First-principles data

Crystal, Symmetry, System, Method, Result
HfZr3S3Se5, Cm, +4.5% shear strain between [010] and [100], HSE06+D3, "calculated direct gap E_g,dir 1.196 eV; ΔE vs. the undeformed cell 1.325 meV per atom; τ 0.352 GPa"
tetragonal NaAlTe2 (sodium aluminum telluride), "I-42d, No. 122", at the lattice parameters of AgAlTe2, HSE06 hybrid DFT, "calculated direct gap E_g,dir 3.558 eV"
Al6NP4As, P3m1, -, HSE06 hybrid DFT, "calculated direct gap E_g,dir 1.059 eV; optical transition energy (median) 5.980 eV"
trigonal La3Y2LuO9 (lanthanum yttrium lutetium oxide), "P3m1, No. 156", biaxially strained by -2.25% in the (10-10) plane, HSE12s, "calculated direct gap E_g,dir 5.116 eV"
monoclinic SnPtS3Se, "Pm, No. 6", -, PBE0, "calculated direct gap E_g,dir 2.687 eV; optical transition energy (median) 5.383 eV"
tetragonal ScGa2AlN4 (scandium gallium aluminum nitride), "I-4, No. 82", -, SCAN, "calculated direct gap E_g,dir 3.656 eV"
triclinic C12H10Cl2ZnN2O4, "P-1, No. 2", [100] axis strained uniaxially by -1.5%, HSE06+D3, "calculated direct gap E_g,dir 3.943 eV; ΔE vs. the undeformed cell 0.334 meV per atom; σ (uniaxial, tension positive) -0.468 GPa"
rhombohedral Tl3SeO3F3, "R3, No. 146", at the lattice parameters of Tl3TeO3F3, revPBE0, "calculated direct gap E_g,dir 4.117 eV; optical transition energy (median) 9.130 eV"